First-principles data

* the product complex of the gas-phase ligand exchange V(N(CH3)2)4 + AlCl3 → V(N(CH3)2)3Cl + Al(N(CH3)2)Cl2, doublet: ωB97X-D3(BJ) V–N distance (bond broken in the reaction) 2.21 Å, Mayer bond order of the V–N bond broken in the reaction 0.44, Al–Cl distance (bond broken in the reaction) 4.64 Å, Mayer bond order of the Al–Cl bond broken in the reaction 0.00, r(V–Cl) for the bond made in the reaction 2.31 Å, bond order (Mayer) of the V–Cl bond formed on going from reactants to products 1.04
* zircon-type hafnium silicate, scandium atom occupying a hafnium lattice site, charge +1, spin 1, about C1 symmetry, nucleus: Sc with 8 O at 2.05 to 2.77 Å, part of the defect, 2.29 Å from the atom with the most spin: r2SCAN on HSE06 geometries (remark: not checked against measurements; a lower, rearranged state exists) eQV_zz/h at the ⁴⁵Sc nucleus -17.6 MHz
* (0001) β-Si3N4 bearing 6.0 Si-H bonds and 6.0 NH groups per nm², etch step (*N)2(*NH)SiH + HCl(g) → (*N)2SiHCl···*NH2 (HCl adding across the Si-N back bond (to *NH)), 1.50 nm² cell: HSE06-D3(BJ)//r2SCAN+rVV10 calculated initial thin-slab band gap including surface states 4.91 eV, HOMO level of the slab before the etch step (E_vac = 0) -5.74 eV, slab conduction band minimum (CBM) including surface states, relative to vacuum, before reaction -0.83 eV
* cubic cadmium telluride, copper atom occupying a cadmium lattice site, net spin 1 μB at charge 0 and 0 μB at charge -1: DD-r2SCAN (remark: such values missed their lab check) free-to-bound emission linewidth at 0 K (electron capture in charge state 0) 0.10 eV, full width at half maximum of the emission band at 0 K for hole capture at charge -1 0.08 eV
* GeSe with an amorphous structure, reaction Ge-Se + HCl → Ge-Cl + H-Se of one molecule with one Ge-Se bond, at one 2.55 Å bond picked for a low transition state, with the attacked Ge bonded to 2 Se, and the leaving Se to 2 Ge at an angle of 107° to the bond: r2SCAN+rVV10 (remark: this method missed its lab check on reaction energies; a learned potential made the glass; the attacked bond doesn't fully break) G(products) − G(reactants) at 25 °C with each gas at 1 bar 0.53 eV, G(products) − G(reactants) at 400 °C with each gas at 1 bar 1.08 eV, G(products) − G(reactants) at 900 °C with each gas at 1 bar 1.78 eV
* N2H4 adsorbed on hydroxylated wurtzite ZnO(0001), with 5.6 bridging OH per nm², coverage 0.92 per nm², intact: RPBE-D3//r2SCAN+rVV10 (remark: not checked against measurements; the slab has an unscreened polarization field; a bond of the surface opens) E_ads (negative for stable adsorption) -1.78 eV
* HfO2 (hafnium oxide), recoiling O atom, monoclinic baddeleyite structure, axes a < b < c, β = 99°, bonded to 3 Hf, 192-atom cell at 0 K, kicked along [0.56 1 0.7], 55° from pointing at a bonded neighbour, on a line that passes 0.8 Å from the O atom 2.7 Å ahead, one trajectory after a recoil of 35.7 eV: r2SCAN molecular dynamics PKA displacement at t = 313.09 fs 6.93 Å, PKA displacement at t = 470.59 fs 6.57 Å
* interstitial hydrogen in amorphous indium gallium magnesium oxide (In:Ga:Mg = 1:1:1), 154-atom sample no. 6, Fermi level at the conduction band minimum, against ½H2: r2SCAN (remark: a learned potential made the glass; not checked against measurements) formation energy of the most favorable site in the +1 charge state -0.84 eV, formation energy at the energetically preferred site for net charge -1, taking only the hydride form for the -1 state 0.49 eV
* cubic diamond (carbon), substitutional aluminum complexed with substitutional tin, charge +1: r2SCAN (remark: such values missed their lab check; one k-point can split like atoms by about 0.3 eV) initial-state chemical shift of the C 1s binding energy with respect to the defect-free host, averaged over 3 atoms located 1.8 Å from the center of the defect -0.13 eV, mean C 1s BE shift vs. defect-free bulk in the initial-state approximation (2 atoms 2.6 Å from the defect centre, lower-valued of 2 groups at this distance) 0.74 eV, initial-state ΔEB(C 1s) w.r.t. perfect crystal (avg. of 3 atoms at r = 2.6 Å from defect center, higher-valued of 2 site types at this r) 2.17 eV, initial-state chemical shift of the C 1s binding energy with respect to the defect-free host, averaged over 3 atoms located 2.7 Å from the center of the defect -0.86 eV, initial-state chemical shift of the C 1s binding energy with respect to the defect-free host, averaged over 3 atoms located 3.0 Å from the center of the defect 1.96 eV, initial-state chemical shift of the C 1s binding energy with respect to the defect-free host, averaged over 2 atoms located 4.4 Å from the center of the defect 1.06 eV
* Mo3Al [Pm-3n], Co migration by the vacancy mechanism, on Mo's site, paired with a vacancy of Mo: PBEsol on r2SCAN geometries magnetic moment of Co in the lowest-energy state 0 Bohr magnetons
* niobium (110) surface, bare before adsorption, with 6.5 × 10¹⁴ Br atoms/cm² adsorbed, reaction Br(g) → Br(surface), 0.92 nm² cell: rev-vdW-DF2//r2SCAN+rVV10 (remark: r2SCAN+rVV10 missed its lab check) average reaction energy from zero to this coverage -4.30 eV
* monoclinic zirconia [P21/c, no. 14], bismuth atom occupying a zirconium lattice site, net spin 1 μB at charge 0 and 0 μB at charge -1: HSE06 (remark: one charge is never the lowest (negative U)) mass-weighted structural difference ΔQ = (Σ mi ΔR_i²)^½ between charge states 0 and -1 1.35 amu^½ Å, largest single-atom relaxation between charge states 0 and -1 0.13 Å